Calculated properties

Q: What does r2SCAN+rVV10 give for a single Bi adatom on the Cu(110) surface?
A: The adatom–Cu bond length (shortest) at the lowest-barrier diffusion transition state is 2.52 Å, the adatom z coordinate at the saddle point of the easiest hop, with the clean surface's topmost atom at z = 0 is 1.53 Å, the Bader charge at the saddle point for the most favorable hop is 0.08 e and the Hirshfeld spin moment (absolute value) of the diffusing adatom at the top of the lowest hopping barrier is 0.00 Bohr magnetons.